Crystal & Space group & Case & Theory & Remark & Result \\
\hline
chromium selenide bromide (CrSeBr) & C2/m & - & r2SCAN+rVV10 & - & hole conductivity effective mass (directional harmonic mean) 1.821 m0; largest atomic spin magnetic moment 3.080 μ_B \\
SbI$_3$Cl$_8$ & P$\bar{1}$ & - & rev-vdW-DF2 & doubtful & hole conductivity effective mass (directional harmonic mean) 2.820 m0 \\
Ga$_2$Al$_2$As$_3$Sb & P3m1 & - & MVS & - & hole conductivity effective mass (directional harmonic mean) 0.263 m0 \\
InTlF$_6$ & P$\bar{3}$ & - & PBEsol & doubtful & hole conductivity effective mass (directional harmonic mean) 2.934 m0 \\
YHfNO$_2$ & I2$_1$2$_1$2$_1$ & - & PBEsol & - & hole conductivity effective mass (directional harmonic mean) 0.993 m0 \\
SiGe3N4O2 & P1 & +1.5% biaxial strain in the (001) plane & r2SCAN+rVV10 & - & hole conductivity effective mass (directional harmonic mean) 5.366 m0 \\
AgAu$_2$AsS$_4$ & Pmn2$_1$ & - & PBEsol & doubtful & hole conductivity effective mass (directional harmonic mean) 0.733 m0 \\
thortveitite-type scandium pyrosilicate & - & at 7.5 GPa & HLE17 & doubtful & hole conductivity effective mass (directional harmonic mean) 3.495 m0 \\
Rn & P6$_3$/mmc & - & LDA (VWN) & - & hole conductivity effective mass (directional harmonic mean) 1.599 m0 \\
CdSn$_2$O$_2$I$_2$ & C2/m & - & LDA & - & hole conductivity effective mass (directional harmonic mean) 0.720 m0 \\
Ba2InGaO5 & Cm & - & r2SCAN & - & hole conductivity effective mass (directional harmonic mean) 3.282 m0 \\
InSiTe$_3$ & - & two-dimensional (2D) nanosheet, +3% biaxial strain in its plane & r2SCAN & - & hole conductivity effective mass (directional harmonic mean) 0.404 m0; strain-induced change in total energy 16.97 meV/atom; mean in-plane stress (σ$_{xx}$ + σ$_{yy}$)/2 (negative in compression) 1.957 N/m \\
K$_2$Li$_2$HfS$_4$ & C2/m & - & rev-vdW-DF2 & doubtful & hole conductivity effective mass (directional harmonic mean) 0.729 m0 \\
InBPAs & Pmn2$_1$ & - & SCAN & - & hole conductivity effective mass (directional harmonic mean) 0.211 m0 \\
ScSbSe$_3$ & - & two-dimensional (2D) nanosheet, -0.8% biaxial strain in its plane & r2SCAN & - & hole conductivity effective mass (directional harmonic mean) 0.415 m0; strain-induced change in total energy 1.287 meV/atom; mean in-plane stress (σ$_{xx}$ + σ$_{yy}$)/2 (negative in compression) -0.871 N/m \\
CdGeCl$_6$ & R$\bar{3}$ & - & mBEEF & doubtful & hole conductivity effective mass (directional harmonic mean) 2.377 m0 \\
sulfur(VI) fluoride (SF$_6$) & Im$\bar{3}$m & at 6 GPa & HSE06+D3 & doubtful & hole conductivity effective mass (directional harmonic mean) 4.812 m0 \\
CdPb$_4$S$_3$Se$_2$ & I4/mmm & - & rev-vdW-DF2 & - & hole conductivity effective mass (directional harmonic mean) 0.295 m0 \\
potassium acid fluoride (KHF$_2$) & P6$_3$/mmc & - & TASK & doubtful & hole conductivity effective mass (directional harmonic mean) 7.531 m0 \\
Al$_3$NO$_7$ & R3m & - & LDA & doubtful & hole conductivity effective mass (directional harmonic mean) 3.102 m0 \\
KGaC$_2$O$_6$ & R$\bar{3}$ & - & PBEsol & doubtful & hole conductivity effective mass (directional harmonic mean) 4.090 m0 \\
InGaSSe & P6$_3$mc & - & vdW-DF-cx & - & hole conductivity effective mass (directional harmonic mean) 0.285 m0 \\
CaOF & C2/m & +3.6% biaxial strain in the (001) plane & LDA & doubtful & hole conductivity effective mass (directional harmonic mean) 6.901 m0 \\
ZnLuAlS4 & I-4 & - & PBEsol & doubtful & hole conductivity effective mass (directional harmonic mean) 1.160 m0 \\